Mo4S3Se2Te3 (Pm), +3% biaxial strain in the (001) plane, other dimensions held | HSE06@PBE (remark: doubtful: the step to a band edge, which was taken from another method's bands, may not hold here) | calculated electronic band gap 0.9 eV
Ca4CdHgLi2 (#166) | DFT (PBE) | bulk elastic modulus 31 GPa
Al2AsGa2P3 (#6), +1.2% biaxial strain in the (100) plane | rSCAN | calculated smallest valence-to-conduction band gap at the same k-point 1.756 eV
AlBGaN3 (#38) | hybrid DFT (HSE06) | calculated smallest valence-to-conduction band gap at the same k-point 3.327 eV